PBE predicts that Br–Si–NH–Si–F dimers at +2% strain has a steric and strain contribution to the energy of 0.13 eV per dimer and an ionisation energy I of 5.08 eV.